Computed values

monoclinic Ag1 Al3 Cu2 S6 (C2) / LDA (remark: doubtful: it includes the strain energy of another functional's geometry) / E_mix (ref. CuAlS2 and AgAlS2, both P-4m2): 6.353 meV atom⁻¹